Calculated properties

GaN(10-10), with one NH2 on each top Ga and one H on each top N, after adsorbing 4.1 HCl per nm², 0.99 nm² cell
functional: rev-vdW-DF2//r2SCAN+rVV10
shift of the vacuum level from the unmodified surface (against the potential deep in the slab): 2.38 eV

Ge(110):H, one H on each top Ge atom, after substituting Br for 2.2 H per nm², 1.36 nm² cell
functional: HSE06//r2SCAN+rVV10
remark: r2SCAN+rVV10 missed its lab check on level shifts
shift of the vacuum level from the unmodified surface (against the potential deep in the slab): 0.67 eV